At the r2SCAN with a full core hole level, an O atom (of a hydroxyl; neighbours Zn at 1.97 Å (which has 4 O), In at 2.12 Å (6 O); H at 0.971 Å; 0.97 Å from the defect) at interstitial H (charge +1; as a hydroxyl; nearest metals Zn at 2.4 Å, In at 2.7 Å, Zn at 2.9 Å, Ga at 3.0 Å and Zn at 3.0 Å) in amorphous InGaZnO$_4$ quenched at 3 K/ps (1 eV broadening applied, energy calibrant: measured ZnO peak) (remark: not checked against measurements; a learned potential made the glass; includes a lasting rearrangement of the glass) shows an O K-edge absorption cross section at the 1st of 3 peaks of 1.07 Mb, a peak absorption cross section at the oxygen K edge (2nd peak out of 3) of 1.08 Mb and an oxygen K-edge X-ray absorption cross section at peak 3 of 3 of 0.45 Mb.
According to LAK with a full core hole on r2SCAN geometries, an O atom (neighbours Ga at 1.89 Å (which has 5 O), Ga at 1.92 Å (4 O), In at 2.26 Å (6 O), In at 2.26 Å (5 O)) in amorphous indium-gallium oxide (1:1 In:Ga) (undefected host, quenched structure no. 4, broadening width 1 eV, energies corrected to reproduce the experimental peak in ZnO) (remark: not checked against measurements; a learned potential made the glass) has an O K-edge absorption cross section at the 1st of 3 peaks of 0.77 Mb, a peak absorption cross section at the oxygen K edge (2nd peak out of 3) of 0.98 Mb and an oxygen K-edge X-ray absorption cross section at peak 3 of 3 of 0.88 Mb.
According to LAK with a full core hole on r2SCAN geometries, an O atom (neighbours Ga at 1.88 Å (which has 5 O), Zn at 1.91 Å (4 O), Ga at 2.00 Å (5 O), In at 2.19 Å (6 O)) in a-InGaZnO (In:Ga:Zn = 1:3:2) (undefected host, quenched structure no. 3, broadening width 1 eV, energies corrected to reproduce the experimental peak in ZnO) (remark: not checked against measurements; a learned potential made the glass) has an O K-edge absorption cross section at the 1st of 2 peaks of 1.17 Mb and a peak absorption cross section at the oxygen K edge (2nd peak out of 2) of 0.80 Mb.
At the r2SCAN with half a core hole level, an O atom (neighbours Zn at 1.92 Å (which has 4 O), Zn at 1.99 Å (4 O), Zn at 2.13 Å (5 O), In at 2.18 Å (6 O)) in a-InGaZnO (In:Ga:Zn = 5:1:6) (undefected host, quenched structure no. 2, broadening width 1 eV, energies corrected to reproduce the experimental peak in ZnO) (remark: not checked against measurements; a learned potential made the glass) shows an O K-edge absorption cross section at the 1st of 3 peaks of 1.35 Mb, a peak absorption cross section at the oxygen K edge (2nd peak out of 3) of 0.88 Mb and an oxygen K-edge X-ray absorption cross section at peak 3 of 3 of 0.73 Mb.